DFT results

Formula	Method	Remark	Result
P63/mmc Hf(10-10) on Pmc21 AlGaN2(010) [wurtzite (10-10)], fit 3	r2SCAN+rVV10	this method failed a lab check: work of separation	work per unit area to separate the interface into two free surfaces 3.05 J/m^2
cubic LaSe(100) on a monoclinic HgCdO$_{2}$(11-1) substrate	r2SCAN+rVV10	-	shortest distance across the interface 2.08 angstrom; interface dipole -1.90 eV
anticotunnite Cs$_{2}$S(100) on a layered perovskite Ca$_{3}$Ti$_{2}$O$_{7}$(100) substrate	r2SCAN+rVV10	-	work per unit area to separate the interface into two free surfaces 0.359 J/m^2; shortest distance across the interface 2.73 angstrom; interface dipole -1.29 eV
tetragonal AlInAs$_{2}$(100) [zincblende (110)] on a trigonal B$_{2}$O$_{3}$(01-11) substrate	r2SCAN+rVV10	-	work per unit area to separate the interface into two free surfaces 0.340 J/m^2; shortest distance across the interface 1.86 angstrom; interface dipole -0.273 eV
face-centered cubic Pt(100) on a tetragonal Mo$_{2}$N(001) substrate, coincidence cell 3	r2SCAN+rVV10	-	work per unit area to separate the interface into two free surfaces 4.32 J/m^2; shortest distance across the interface 2.50 angstrom; contact potential V$_{c}$ 2.05 eV
GaAs/In$_{0.5}$Al$_{0.5}$As$_{0.3125}$P$_{0.6875}$ heterostructure on In$_{0.5}$Al$_{0.5}$As$_{0.3125}$P$_{0.6875}$(110)	HSE06 with spin–orbit coupling	-	conduction band step from the first layer to the second layer 0.438 eV; valence band step from the second layer to the first layer 0.604 eV; calculated E$_{g}$(first layer) 1.03 eV; calculated E$_{g}$(second layer) 2.07 eV
hexagonal VP(10-10) on a body-centered cubic Na(110) substrate	r2SCAN+rVV10	-	work per unit area to separate the interface into two free surfaces 1.18 J/m^2; shortest distance across the interface 2.71 angstrom; contact potential V$_{c}$ 2.00 eV
tetragonal Mo$_{3}$B$_{2}$(110) on a trigonal HfS$_{2}$(0001) substrate	r2SCAN+rVV10	-	shortest distance across the interface 2.41 angstrom; interface dipole -0.269 eV
Fm-3m Li2S(110) on I-42d CuGaSe2(101), fit 2	r2SCAN+rVV10 with HSE06 band edges	-	valence band step from the substrate to the film -1.57 eV; conduction band step from the substrate to the film 1.39 eV
pyrite-type PdSb$_{2}$(110) on a rhombohedral RbHoSe$_{2}$(10-14) substrate	r2SCAN+rVV10	-	shortest distance across the interface 2.59 angstrom; interface dipole 1.16 eV
cubic Cu$_{3}$TaS$_{4}$(110) on a cubic CdTe(110) substrate	r2SCAN+rVV10	-	work per unit area to separate the interface into two free surfaces 0.501 J/m^2; shortest distance across the interface 2.48 angstrom; interface dipole 0.421 eV
rhombohedral Sb$_{2}$Te$_{2}$Se(0001) on a cubic InP(111)A substrate, coincidence cell 2	r2SCAN+rVV10	-	work per unit area to separate the interface into two free surfaces 0.405 J/m^2; shortest distance across the interface 3.20 angstrom; interface dipole -0.356 eV
LaOBr on ZrS3	r2SCAN+rVV10 with HSE06 band edges	-	conduction band step from the bottom layer to the top layer 2.25 eV
TiO$_{2}$(100) (P4$_{2}$/mnm) on a rhombohedral LiNbO$_{3}$(11-20) substrate	r2SCAN+rVV10	-	work per unit area to separate the interface into two free surfaces 2.29 J/m^2; shortest distance across the interface 1.82 angstrom; interface dipole 0.313 eV
fcc Cu(111) on a hexagonal LiPd(10-10) substrate	r2SCAN+rVV10	-	work per unit area to separate the interface into two free surfaces 3.10 J/m^2; shortest distance across the interface 2.40 angstrom; contact potential V$_{c}$ 0.308 eV
monoclinic La$_{2}$Si$_{2}$O$_{7}$(011) covered by SiC(110) (F-43m)	r2SCAN+rVV10 with HSE06 band edges	-	valence band step from the substrate to the film 2.39 eV; conduction band step from the substrate to the film -2.33 eV
Pt(111) on LiNbO3(11−20) (lithium niobate structure)	r2SCAN+rVV10	this method failed a lab check: a work of adhesion's change between two substrates	reversible work per unit area to separate the interface into two free surfaces 1.23 J/m^2; work of adhesion (limited to the metal's work of cohesion) 1.23 J/m^2; angle of contact 114 deg
P21/c Ca3WO6(001) on Fd-3m Ge(100)	r2SCAN+rVV10	-	work per unit area to separate the interface into two free surfaces 1.52 J/m^2; shortest distance across the interface 1.86 angstrom; interface dipole -2.39 eV
face-centered cubic Al(111) on an orthorhombic Ag$_{3}$PS$_{4}$(010) substrate	r2SCAN+rVV10	this method failed a lab check: work of separation	work per unit area to separate the interface into two free surfaces 0.805 J/m^2
Cu(S) alloy at 600 K	r²SCAN	-	ΔE$_{seg}$ (deepest site) -1.27 eV; solute-induced volume change ΔV per solute atom 3.91 Å^3
GaS on Cu2WS4	r2SCAN+rVV10 with HSE06 band edges	this method failed a lab check: barrier for holes	valence band step from the top layer to the bottom layer 0.493 eV
Fm-3m Pt(111) on R-3m Sb2Te3(0001)	r2SCAN+rVV10	this method failed a lab check: work of separation	work per unit area to separate the interface into two free surfaces 1.63 J/m^2
cubic RbI(110) covered by rhombohedral perovskite CsGeI$_{3}$(11-20)	r2SCAN+rVV10 with HSE06 band edges	-	valence band step from the substrate to the film 1.42 eV; conduction band step from the substrate to the film -2.12 eV
cubic RbCl(110) on a tetragonal Ba$_{2}$PbO$_{4}$(110) substrate, coincidence cell 2	r2SCAN+rVV10	-	work per unit area to separate the interface into two free surfaces 0.441 J/m^2; shortest distance across the interface 2.63 angstrom; interface dipole -0.669 eV